[PBE0-D3(BJ)//ωB97X-D3(BJ)] gas-phase dissociative electron attachment e⁻ + ReO(OMe) → ReO + OCH3⁻ (remark: not checked against measurements; a ground state's spin is unsure; lacks the spin-orbit correction): thermochemical threshold energy at 0 K = 3.21 eV
[transition-state theory on HSE06-D3(BJ)//r²SCAN+rVV10 with a CCSD(T) cluster correction] H-covered Si(001)-2×1 with unrebonded SB steps, reaction SnCl4(g) + H* → SnCl3* + HCl(g) (exchange with a surface group; the two bonds swap partners) at a surface Si atom at a step's edge, 4.73 nm² cell (remark: not checked against measurements): log10 of the rate of crossing the barrier in s⁻¹ (from the gas at 1 Torr, per free site, 400 °C) = -9.3, log10 of the rate of crossing the barrier in s⁻¹ (from the gas at 1 Torr, per free site, 600 °C) = -6.6, log10 of the rate of crossing the barrier in s⁻¹ (from the gas at 1 Torr, per free site, 800 °C) = -4.8, log10 of the rate of crossing the barrier in s⁻¹ (from the gas at 1 Torr, per free site, 1000 °C) = -3.6, log10 of the rate constant of crossing the barrier in s⁻¹ (from the adsorbed state, 400 °C) = -1.2, log10 of the rate constant of crossing the barrier in s⁻¹ (from the adsorbed state, 600 °C) = 2.1
[transition-state theory on optB88-vdW//r²SCAN+rVV10] bare TiN(100), bis(ethylcyclopentadienyl)ruthenium adsorbed on a full inhibitor layer of chlorotrimethylsilane (bound by SiMe3Cl → SiC3H9* + Cl*; 2.2 per nm²), less one molecule per cell,, 1.78 nm² cell (remark: not checked against measurements; with estimated vibrations): Arrhenius activation energy of molecular desorption (250 °C) = 1.58 eV, log10 of the rate constant of molecular desorption in s⁻¹ (150 °C) = -0.6, log10 of the rate constant of molecular desorption in s⁻¹ (250 °C) = 3.0, log10 of the rate constant of molecular desorption in s⁻¹ (350 °C) = 5.5
[DFT (PBEsol)] Bi5Cu4S10 (C2/m), r2SCAN structure, axes b < c < a: product ρλ of resistivity and mean free path (constant mean free path, from the conductivity's mean over directions) = 62.6 ×10⁻¹⁶ Ω m²
[HSE06 on r²SCAN geometries] amorphous multicomponent oxide with In, Ga and Zn cations in a mole ratio of 2:1:3, Zn atom (bonded to 4 O; 3.36 Å from the defect) at interstitial H (charge -1; as H on metal; nearest metals In at 1.7 Å, Ga at 2.6 Å, Zn at 2.7 Å, Ga at 2.8 Å and Zn at 3.1 Å) (remark: such values missed their lab check; a learned potential made the glass; usually not the lowest form at this charge; includes a lasting rearrangement of the glass; the sign means little, as η is near 1): quadrupole coupling C_Q of ⁶⁷Zn = -22.4 MHz
[PBEsol on HSE06 geometries] rutile SnO2, Sn-site vacancy, charge -3, spin 1/2, about C1 symmetry, nucleus: O with 2 Sn at 2.06 to 2.10 Å, with the most spin: isotropic ¹⁷O hyperfine coupling a = -21.0 MHz, axial ¹⁷O hyperfine coupling b (A∥ = a + 2b) = -89.8 MHz, quadrupole coupling eQVzz/h of ¹⁷O = -7.45 MHz, net spin on the atom (in its Voronoi cell) = 0.624 electrons
[B2GP-PLYP-D3(BJ)//ωB97X-D3(BJ)] gas-phase dissociative ionization e⁻ + Hf(OMe)4(OH2) → Hf(OMe)3(OH2)⁺ + OCH3 + 2 e⁻ (remark: not checked against measurements): thermochemical threshold energy at 0 K = 9.55 eV
[ωB97X-D3(BJ)] reactant-side complex in the gas-phase protolytic ligand exchange TaF5 + CH3CH(CH3)OH → Ta(CH3CH(CH3)O)F4 + HF, multiplicity: singlet: H-F distance (bond that the reaction forms) = 2.35 Å, H-F Mayer bond order (bond that the reaction forms) = 0.00
[RPBE//rev-vdW-DF2] RuOF* → RuO* + F* on Ru(0001) precovered with 23.6 B/nm², periodic surface cell of 1.02 square nanometres (remark: this method puts whole depositions too far uphill; a pose with a barely broken bond is lower; an adsorbed state may be short-lived; the surface itself rearranges; the layer rearranges into a lower form than its reference; the layer has a lower arrangement that the search missed; the search may have missed a lower arrangement of the layer): reaction energy (each species adsorbed separately) = -1.10 eV
[RPBE//rev-vdW-DF2] elementary step *Al(N(CH3)2)2Cl → *Al(N(CH3)2)2 + *Cl over the Al-terminated RuAl (100) facet: activation barrier from the adsorbed reactant = 0.57 eV, energy of the transition state relative to the gas-phase reactant = -1.02 eV
[optB88-vdW//rev-vdW-DF2] bond scission of adsorbed CCCHO that gives CHCC* and O* on rhodium (211) (remark: not checked against measurements): reaction energy (each species adsorbed separately) = -0.17 eV
[optB88-vdW//rev-vdW-DF2] formation of Cl* and H* from HCl* on Si-terminated tetragonal MoSi2(112) precovered with 9.7 × 10¹⁴ N atoms/cm², periodic surface cell of 1.24 square nanometres (remark: the same calculation in rev-vdW-DF2 missed its lab check on clean surfaces' barriers; the layer has a lower arrangement that the search missed; the barrier may be too high, as the path starts above the reactants' lowest state; the surface itself rearranges; may include a further rebuilding of the surface): energy of the transition state relative to the gas-phase reactant = 0.11 eV, energy of the transition state less that on the clean surface, both relative to the gas = 0.16 eV
[DD-PBE0 on HSE06 geometries] monoclinic ZrO2, substitutional As impurity at the O site, charge 0, spin 1/2, on the O site with 3 Zr at a mean 2.09 Å, about C1 symmetry, nucleus: O with 3 Zr at 2.03 to 2.29 Å, 2.62 Å from the atom with the most spin (remark: this charge is never the stable one): isotropic ¹⁷O hyperfine coupling a = -20.5 MHz, axial ¹⁷O hyperfine coupling b (A∥ = a + 2b) = -11.8 MHz, quadrupole coupling eQVzz/h of ¹⁷O = -0.51 MHz, net spin on the atom (in its Voronoi cell) = 0.076 electrons
[r²SCAN ΔSCF] amorphous HfO2 between Ru(0001) electrodes, O atom (bonded to 2 Hf at 1.96 to 2.03 Å with an angle of 112°; 4.9 Å into the amorphous HfO2 from the electrode's outer plane) in a stack (remark: atoms' shifts narrowly missed their lab check; one small model of the interface; the stack has a lower, rebuilt form; the shift's zero is unsure by a few tenths of an eV): core-level O 1s binding-energy shift (relative to the mean line 3 to 5.5 Å from the metal in the amorphous HfO2) = -0.92 eV
[hybrid DFT (HSE06)] HfO2 (#29), substitutional N impurity at the O site, most stable geometry for each charge state (remark: the supercell may bias an open shell's anisotropy; not checked against measurements): transition level above the valence band top at a hydrostatic volume change of -1.5% (+1/0) = 1.752 eV, transition level above the valence band top at a hydrostatic volume change of +1.5% (+1/0) = 1.872 eV, transition level above the valence band top at -2% biaxial strain in the (001) plane (+1/0) = 1.745 eV, transition level above the valence band top at +2% biaxial strain in the (001) plane (+1/0) = 1.880 eV, transition level above the valence band top at -1% strain under uniaxial stress along [100] (+1/0) = 1.833 eV, transition level above the valence band top at +1% strain under uniaxial stress along [100] (+1/0) = 1.788 eV
[ωB97M-V/SMD//B3LYP-D4] first transition state in the aqueous cleavage of the Si-O bond of SiF3-OSi(OH)3 (a cluster model of SiO2) by HO2⁻ (keeping its O-O bond), 3 further explicit waters, etchant at 1 mol/L, associative path; at this point: Si-O forms: Si-O Wiberg bond order (bond to the leaving group) = 0.79, intrinsic atomic orbital charge on the central Si = 2.07 e, intrinsic atomic orbital charge on the leaving O = -1.03 e, Si-O Wiberg bond order (forming bond) = 0.24
[RPBE//r²SCAN+rVV10] bare Mo(110), reaction MoCl5 → MoCl4* + Cl* (dissociative adsorption), 1.12 nm² cell (remark: not checked against measurements; other bonds change too): reaction energy (from the separated reactants to the product) = -4.95 eV
[hybrid DFT (HSE06)] dual cation-doped m-Hf0.5Zr0.5O2 (P21/c) with Al on 6.25% and Ga on 6.25% of cation sites and charge-compensating vacancies on 3.12% of O sites, 0 GPa, Hf14Zr14Al2Ga2O62 quasirandom supercell, single configuration (remark: not checked against measurements): mean optical permittivity = 4.24
[scalar-relativistic r²SCAN] an isolated pair of neutral In and W atoms, lowest electronic state found, relative to the separate atoms (remark: not checked against measurements): interaction energy (0.9 Å apart) = 434.9 eV, interaction energy (1 Å apart) = 272.9 eV
[ωB97M-V//r²SCAN+rVV10] α-cristobalite SiO2(101) with 4.9 single silanols per nm², etch step (*NH)(*O)2SiF + HF(g) + HF(g) → (*O)2SiF2···*NH2 + HF(g) (HF adding across the Si-N back bond, with a second HF as the proton's relay; NH in place of one of the site's O neighbours), 1.63 nm² cell (remark: not checked against measurements; a better way to the gas may need less): desorption energy of the gaseous product = 0.47 eV
[DD-RSH-CAM] cubic SrTiO3 (Pm-3m), interstitial Ta (remark: a lower state may be missing; an unsure finite-size correction; a charge may not be stable; this method missed its lab check on levels): emission width at 300 K (hole capture at charge +4) = 0.80 eV
[r²SCAN+rVV10] F substituting for O at the 180° domain wall on (100) in ferroelectric orthorhombic (Pca2_1) HfO2, with the tetragonal pattern reversed and the polar layers in register, charge +1, defect at (0.25, 0.75, 0.25) of the non-polar parent's cell, 3-fold O site, one defect per 51 Å² of wall: shortest bond of F (at its best place at the wall) = 2.11 Å, Bader charge of F (at its best place at the wall) = -0.81 e, shortest bond of F (in its preferred domain) = 2.12 Å, Bader charge of F (in its preferred domain) = -0.82 e
[transition-state theory on rev-vdW-DF2//r²SCAN+rVV10] W(110) (clean surface), reaction Mo(cht)(CO)3 → C10H7MoO3* + H* (by C-H scission; Mo(cht)(CO)3 = tricarbonyl(cycloheptatriene)molybdenum), surface cell area 1.13 nm², p = 10 Pa (remark: this method missed its lab check on sticking probabilities; the adsorbed molecule has a nearly broken bond): Arrhenius activation energy of the reaction from the adsorbed state (250 °C) = 0.37 eV, log10 of the rate constant of the reaction from the adsorbed state in s⁻¹ (250 °C) = 9.3
[rev-vdW-DF2] Al(C2H5)2F* on Al/Ir-terminated IrAl(110): zero-point energy change on adsorption = 0.04 eV, net Bader charge on the adsorbate = 0.25 e, work function change on adsorption (one adsorbate per 1.02 nm²) = -0.47 eV, highest harmonic wavenumber of the adsorbate = 2987 cm-1
[DFT (r2SCAN)] one added water molecule (whole or as two hydroxyls) in amorphous In-Ga oxide (In:Ga = 1:2), charge 0, as two hydroxyls, with O bonded to Ga at 1.97 Å, In at 2.20 Å, In at 2.64 Å, and O bonded to Ga at 1.90 Å, Ga at 1.97 Å (remark: a learned potential made the glass): highest harmonic wavenumber of the defect's atoms, with the host held = 3480 cm-1, mean Bader charge of that O = -1.29 e
[r²SCAN+rVV10] orthorhombic Pca2_1 ZrO2 doped with Si on 6.25% of the cation sites, with uncompensated vacancies on 3.12% of the O sites, at zero stress, single quasirandom Zr30Si2O62 supercell without domain walls, tensor axes: 1 long axis, 3 along P (P = 0 in fluorite) (remark: not checked against measurements): elastic constant C44 = 78 GPa, elastic constant C55 = 56 GPa, elastic constant C66 = 93 GPa
[HSE06 on r²SCAN geometries] amorphous gallium-zinc oxide (1:5 Ga:Zn), O atom (bonded to 4 Zn; 3.15 Å from the defect) at an O vacancy (charge +2; the missing O was bonded to 1 Ga and 2 Zn; nearest metals Zn at 2.0 Å, Ga at 2.0 Å, Zn at 2.5 Å, Zn at 3.2 Å and Ga at 3.2 Å) (remark: such values missed their lab check; a learned potential made the glass; the sign means little, as η is near 1): quadrupole coupling C_Q of ¹⁷O = 1.21 MHz
[ωB97M-V/SMD//B3LYP-D4] third intermediate in the aqueous cleavage of the Si-N bond of Si(NH2)2F-NHSiH3 (a cluster model of silicon nitride) by water, 2 further explicit waters, in pure water, associative path; at this point: adduct: Si-N Wiberg bond order (bond to the leaving group) = 0.46, intrinsic atomic orbital charge on the central Si = 1.82 e, intrinsic atomic orbital charge on the leaving N = -0.96 e, Si-O Wiberg bond order (new bond) = 0.78
[DFT (r2SCAN)] underdense amorphous InGaZnO4 of density 4.75 g/cm³, In atom (bonded to 5 O at 2.08 to 2.27 Å), non-defective cell, melt-quench realization 3 (remark: such values missed their lab check, which had only other elements; a learned potential made the glass): quadrupole coupling C_Q of ¹¹⁵In = -49 MHz, field-gradient asymmetry η = 0.58
[DFT (PBEsol)] 4H-SiC (#186), substitutional Mo impurity at the C site, 4H structure, Mo relaxed to an interstitial-like position next to the vacant hexagonal carbon site, defect charge +2 (remark: from a small supercell, whose images affect the defect strongly): distance from Mo to Si (the nearest Si among the neighbors of Mo and of its starting site) = 2.20 Å, stretching force constant between Mo and Si (the nearest Si among the neighbors of Mo and of its starting site) = 19.2 eV/Å², distance from Mo to C (the 2 nearest C among the neighbors of Mo and of its starting site) = 2.22 Å, stretching force constant between Mo and C (the 2 nearest C among the neighbors of Mo and of its starting site) = 9.9 eV/Å², distance from Mo to Si (the 2nd to 3rd nearest Si among the neighbors of Mo and of its starting site) = 2.33 Å, stretching force constant between Mo and Si (the 2nd to 3rd nearest Si among the neighbors of Mo and of its starting site) = 11.4 eV/Å²
[HSE06 at r²SCAN's lattice] alpha-Al2O3, C–Ge defect pair (C_O–Ge_Al), q = -1, point group C1: bond length C-Ge (at the defect) = 1.772 Å
[transition-state theory on r²SCAN+rVV10] β-Si3N4(0001) with surface densities of 6.0 NH2/nm² and 6.0 NH/nm², etch step (*N)2SiF2 + H(g) → (*N)SiHF2 + *N• (H• breaking the Si-N back bond, from the Si side; once the site has reacted with 1 HF; the site also has a dative bond to *NH2), in-plane supercell area: 1.50 nm2 (remark: this method missed its lab check on barriers; a lower path may exist; semilocal DFT tends to lower or remove radicals' barriers): log10 of the rate of crossing the barrier in s⁻¹ (from the gas at 1 Torr, per free site, 25 °C) = -2.4, log10 of the rate of crossing the barrier in s⁻¹ (from the gas at 1 Torr, per free site, 250 °C) = 0.6, log10 of the rate of crossing the barrier in s⁻¹ (from the gas at 1 Torr, per free site, 600 °C) = 2.2